Simulation summary

monoclinic HfO2 (space group P21/c), Y on Hf's site next to interstitial Li, charge -1, spin 1/2, about C1 symmetry, nucleus: Hf with 7 O at 2.04 to 2.26 Å, 3.64 Å from the atom with the most spin by HSE06 hybrid DFT (remark: hardly checked against measurements for such a metal; this charge is never the stable one; the orbital term is left out, and may be large; the isotropic part lacks core polarization) → isotropic component of the ¹⁷⁷Hf hyperfine tensor 12.7 MHz, ¹⁷⁷Hf anisotropic hyperfine parameter b (A∥ = a + 2b) -0.38 MHz
hafnium zirconate (space group Pc), Ti_Hf-Y_Hf, polar orthorhombic phase, Hf and Zr in alternate (001) planes, charge 0, spin 1/2, about C1 symmetry, nucleus: Hf with 7 O at 2.09 to 2.21 Å, 2.13 Å from the atom with the most spin by r²SCAN on HSE06 geometries (remark: hardly checked against measurements for such a metal; a lower, rearranged state exists; the isotropic part lacks core polarization) → isotropic component of the ¹⁷⁷Hf hyperfine tensor -17.4 MHz, ¹⁷⁷Hf anisotropic hyperfine parameter b (A∥ = a + 2b) -0.47 MHz